harmonic transition-state theory on r2SCAN+rVV10//rev-vdW-DF2 run on surface reaction WOF4_ad → WOF3_ad + F_ad on Si-terminated WSi2(112) (tetragonal phase) in the presence of 18.5 coadsorbed W per nm², simulation cell of 1.24 nm² in the surface plane (remark: the same calculation in rev-vdW-DF2 missed its lab check on clean surfaces' barriers; the layer is metastable; only an estimate, as no saddle converged; may be too fast, as any rise to the separated fragments isn't counted) finished: log10 of the reactive sticking coefficient at 300 °C = 0.0
harmonic transition-state theory on optB88-vdW//rev-vdW-DF2 run on reaction Ni(CH2CHCH2)2* → Ni(CH2CHCH2)(CH2CCH2)* + H* on Ni-terminated δ-Ni2Si(100) (b < a < c) with 22.9 Ni per nm² preadsorbed, simulation cell of 1.05 nm² in the surface plane (remark: the same calculation in rev-vdW-DF2 missed its lab check on clean surfaces' barriers; the program warned about an electronic state; only an estimate, as no saddle converged; may be too fast, as any rise to the separated fragments isn't counted) finished: log10 of the reactive sticking coefficient at 300 °C = 0.0